Relaxed structures from a DFT study of one impact of a neutral 25 eV F atom on bare TiN(100); incident along the normal, on a line that passes 1.08 Å from N at the top and 1.12 Å from Ti 0.2 Å below the top

They can include metastable forms, forms that only their symmetry keeps from distorting, and reference structures, such as a clean host or a free molecule. Many lattices were held, and may come from another functional. Learned potentials proposed many of the starting structures, and made any amorphous part.

A slab after an impact (1 F, 100 N and 100 Ti atoms), relaxed in r2SCAN with the first 40 atoms held:
201
Lattice="12.673 4.2243 0 -4.2243 12.673 0 0 0 22.5" pbc="T T F"
N 0 0 2
Ti 0 2.112 2
N 2.112 2.112 2
Ti 4.224 2.112 2
N 6.337 2.112 2
N 0 4.224 2
Ti 2.112 4.224 2
N 4.224 4.224 2
Ti 6.337 4.224 2
N 8.449 4.224 2
Ti 10.561 4.224 2
N -2.112 6.337 2
Ti 0 6.336 2
N 2.112 6.337 2
Ti 4.224 6.336 2
N 6.337 6.337 2
Ti 8.449 6.336 2
N 10.561 6.337 2
Ti -2.112 8.449 2
N 0 8.449 2
Ti 2.112 8.449 2
N 4.224 8.449 2
Ti 6.337 8.449 2
N 8.449 8.449 2
Ti 10.561 8.449 2
N -2.112 10.561 2
Ti 0 10.561 2
N 2.112 10.561 2
Ti 4.224 10.561 2
N 6.336 10.561 2
Ti 8.449 10.561 2
Ti -2.112 12.673 2
N 0 12.673 2
Ti 2.112 12.673 2
N 4.224 12.673 2
Ti 6.336 12.673 2
N 8.449 12.673 2
Ti 4.224 14.785 2
N 6.336 14.785 2
Ti 8.449 14.785 2
N 0 2.112 4.033
N 4.225 2.112 4.03
N 2.113 4.225 4.028
N 6.336 4.224 4.016
N 10.561 4.224 4.029
N 0.001 6.337 4.029
N 4.225 6.336 4.031
N 8.448 6.336 4.031
N -2.112 8.449 4.029
N 2.112 8.449 4.031
N 6.337 8.448 4.028
N 10.561 8.449 4.03
N 0 10.561 4.029
N 4.224 10.561 4.033
N 8.449 10.56 4.028
N -2.113 12.673 4.03
N 2.112 12.673 4.029
N 6.337 12.673 4.03
N 4.224 14.786 4.031
N 8.448 14.785 4.029
Ti 0.001 0.003 4.071
Ti 2.112 2.111 4.071
Ti 6.336 2.113 4.078
Ti -0.001 4.22 4.071
Ti 4.225 4.226 4.077
Ti 8.448 4.224 4.078
Ti -2.109 6.337 4.072
Ti 2.11 6.338 4.071
Ti 6.338 6.336 4.077
Ti 10.56 6.337 4.072
Ti 4.222 8.448 4.071
Ti 8.451 8.448 4.071
Ti 0.001 8.451 4.072
Ti -2.114 10.561 4.072
Ti 2.116 10.56 4.073
Ti 6.332 10.56 4.072
Ti -0.001 12.672 4.07
Ti 4.226 12.674 4.071
Ti 8.449 12.673 4.071
Ti 6.338 14.784 4.073
N 0 0 6.166
Ti 0.001 2.114 6.183
N 2.113 2.114 6.167
Ti 4.224 2.112 6.19
N 6.336 2.117 6.17
N 0 4.225 6.166
Ti 2.116 4.225 6.19
N 4.229 4.224 6.17
Ti 6.333 4.223 6.157
N 8.444 4.224 6.17
Ti 10.562 4.223 6.19
N -2.111 6.336 6.166
Ti 0 6.333 6.184
N 2.113 6.336 6.166
Ti 4.226 6.336 6.19
N 6.337 6.332 6.17
Ti 8.447 6.337 6.191
N 10.56 6.336 6.167
Ti -2.113 8.447 6.186
N 0.001 8.449 6.166
Ti 2.114 8.448 6.189
N 4.225 8.448 6.167
Ti 6.336 8.449 6.19
N 8.448 8.448 6.166
Ti 10.561 8.45 6.19
N -2.112 10.561 6.166
Ti 0.001 10.565 6.185
N 2.112 10.561 6.166
Ti 4.226 10.562 6.181
N 6.337 10.561 6.166
Ti 8.447 10.56 6.185
Ti -2.114 12.675 6.189
N 0 12.674 6.166
Ti 2.111 12.676 6.189
N 4.224 12.674 6.167
Ti 6.338 12.671 6.191
N 8.449 12.673 6.166
Ti 4.224 14.784 6.191
N 6.336 14.786 6.166
Ti 8.449 14.786 6.188
N 0 2.113 8.283
Ti 2.112 2.116 8.272
N 4.226 2.114 8.289
Ti 6.338 2.142 8.276
Ti 0 4.226 8.273
N 2.12 4.224 8.285
Ti 4.253 4.227 8.278
N 6.336 4.224 8.327
Ti 8.419 4.224 8.277
N 10.554 4.225 8.286
Ti -2.112 6.335 8.271
N 0 6.337 8.283
Ti 2.112 6.333 8.273
N 4.226 6.335 8.289
Ti 6.337 6.307 8.276
N 8.447 6.335 8.289
Ti 10.56 6.333 8.271
N -2.112 8.449 8.283
Ti 0.003 8.45 8.272
N 2.115 8.446 8.286
Ti 4.227 8.448 8.273
N 6.336 8.442 8.285
Ti 8.446 8.45 8.273
N 10.559 8.446 8.285
Ti -2.108 10.563 8.271
N 0 10.561 8.282
Ti 2.107 10.56 8.271
N 4.224 10.561 8.283
Ti 6.34 10.561 8.272
N 8.45 10.561 8.281
Ti -4.224 12.671 8.273
N -2.11 12.676 8.285
Ti 0.005 12.67 8.274
N 2.113 12.681 8.285
Ti 4.22 12.674 8.273
N 6.335 12.676 8.285
Ti 8.448 12.672 8.271
N 4.222 14.787 8.29
Ti 6.334 14.79 8.271
N 8.45 14.784 8.282
Ti -0.001 2.114 10.27
Ti 4.231 2.115 10.277
Ti 2.104 4.224 10.268
Ti 10.576 4.228 10.269
Ti -0.002 6.332 10.271
Ti 4.23 6.331 10.277
Ti 8.439 6.333 10.277
Ti -2.114 8.449 10.269
Ti 2.112 8.446 10.273
Ti 10.558 8.449 10.272
Ti 6.336 8.462 10.267
Ti 0.003 10.563 10.272
Ti 4.223 10.563 10.27
Ti 8.451 10.561 10.269
Ti -2.113 12.674 10.272
Ti 2.114 12.665 10.269
Ti 6.338 12.672 10.271
Ti 4.222 14.794 10.278
Ti 8.447 14.784 10.269
N 2.112 2.113 10.444
N 4.215 4.226 10.424
N 8.458 4.223 10.419
N -2.112 6.338 10.45
N 2.112 6.337 10.447
N 6.338 6.348 10.421
N 10.56 6.336 10.445
N 0 8.448 10.448
N 4.226 8.449 10.445
N 8.448 8.448 10.446
N -2.112 10.56 10.449
N 0 12.674 10.448
N 4.224 12.672 10.444
N 8.45 12.674 10.449
N 2.112 14.775 10.421
N 6.337 14.787 10.447
N 0.001 0.001 10.453
N -0.001 4.224 10.452
N 2.112 10.561 10.453
N 6.336 10.562 10.451
Ti 6.333 4.223 10.611
F 6.337 4.229 12.434
